DFT results

We ran r²SCAN on an O vacancy (charge +1; the missing O was bonded to 3 In and 1 Ga; nearest metals In at 2.1 Å, In at 2.2 Å, In at 2.3 Å, Ga at 2.3 Å and Ga at 3.3 Å) in amorphous form of InGaZnO4 (remark: not checked against measurements; a learned potential made the glass; it may ionize in a larger cell; this form is never the stable one in HSE06) and found that its standard deviation of the whole ESR pattern from In, Ga and H hyperfine splittings is 208.8 mT, its standard deviation of the whole ESR pattern from In, Ga and H hyperfine splittings (without the nucleus that adds most) is 95.2 mT and its participation ratio of the spin (as a share of a cell of about 170 atoms) is 0.088.